a-InGaZnO4 (cooling rate 270 K/ps), Ga atom (bonded to 5 O at 1.80 to 2.08 Å), undefected host, quenched structure no. 8
functional: LAK on r2SCAN geometries
remark: such values missed their lab check; a learned potential made the glass
⁷¹Ga C_Q: 16.2 MHz